At the r2SCAN level, Co3IrGe4 (space group No. 12) shows a D_calc of 9.946 g/cc, an average distance from each atom to its closest neighbor of 2.399 Å, a lattice parameter along the a axis of 11.76 Å, a lattice parameter b of 3.734 Å, a c lattice constant of 5.077 Å and a conventional unit cell angle β of 98.80 °.

At the PBEsol level, Mg2DyIn3 (space group No. 65) shows a D_calc of 6.636 g/cc, an average distance from each atom to its closest neighbor of 3.131 Å, a lattice parameter along the a axis of 4.547 Å, a lattice parameter b of 13.83 Å, a c lattice constant of 4.421 Å and an avg. NN distance at the Dy site (12 neighbors) of 3.229 Å.

At the PBEsol level, Ti3Rh6Fe2Ni (space group No. 12) shows a D_calc of 9.810 g/cc, an average distance from each atom to its closest neighbor of 2.593 Å, a lattice parameter along the a axis of 8.969 Å, a lattice parameter b of 5.426 Å, a c lattice constant of 6.495 Å and a conventional unit cell angle β of 94.05 °.

At the r2SCAN level, MgCePd2P2 (space group No. 164) shows a D_calc of 6.973 g/cc, an average distance from each atom to its closest neighbor of 2.574 Å, a lattice parameter along the a axis of 4.146 Å and an avg. NN distance at the Pd site (3 neighbors) of 2.442 Å.

At the HSE06 level, K2NaLaF6 (space group No. 127) shows a D_calc of 3.131 g/cc, an average distance from each atom to its closest neighbor of 2.361 Å, a lattice parameter along the a axis of 6.300 Å and a c lattice constant of 9.463 Å.

At the PBEsol level, BaCuTiH6 (space group No. 216) shows a D_calc of 3.894 g/cc, an average distance from each atom to its closest neighbor of 1.948 Å, a lattice parameter along the a axis of 7.575 Å and an avg. NN distance at the Ba site (12 neighbors) of 2.679 Å.

At the PBEsol level, Pd3Co2In2 (space group No. 12) shows a D_calc of 10.63 g/cc, an average distance from each atom to its closest neighbor of 2.538 Å, a lattice parameter along the a axis of 8.479 Å, a lattice parameter b of 4.076 Å, a c lattice constant of 6.110 Å and a conventional unit cell angle β of 99.46 °.

According to rVV10, AgH4C2N3Se2 (space group P21/c) has a D_calc of 3.361 g/cc, an average distance from each atom to its closest neighbor of 1.349 Å, a lattice parameter along the a axis of 4.422 Å, a lattice parameter b of 17.21 Å, a c lattice constant of 9.332 Å and a conventional unit cell angle β of 110.8 °.

According to PBEsol, NpOs2Si2 (space group No. 139) has a D_calc of 13.78 g/cc, an average distance from each atom to its closest neighbor of 2.536 Å, a lattice parameter along the a axis of 4.109 Å, a c lattice constant of 9.620 Å and an avg. NN distance at the Os site (4 neighbors) of 2.384 Å.

At the r2SCAN level, SrPdCl6 (space group No. 166) shows a D_calc of 3.127 g/cc, an average distance from each atom to its closest neighbor of 2.412 Å, a lattice parameter along the a axis of 10.05 Å, a c lattice constant of 7.412 Å and a mean radius of the first coordination shell around the chlorine site of 2.329 Å.

According to PBEsol, MgHg2ZnSe4 (space group No. 40) has a D_calc of 6.319 g/cc, an average distance from each atom to its closest neighbor of 2.530 Å, a lattice parameter along the a axis of 8.399 Å, a lattice parameter b of 8.417 Å and a c lattice constant of 12.00 Å.

At the r2SCAN level, Cd6SSeTe4 (space group No. 164) shows a D_calc of 6.901 g/cc, an average distance from each atom to its closest neighbor of 2.935 Å, a lattice parameter along the a axis of 4.176 Å, a c lattice constant of 20.64 Å and an avg. NN distance at the Cd site (6 neighbors) of 2.964 Å.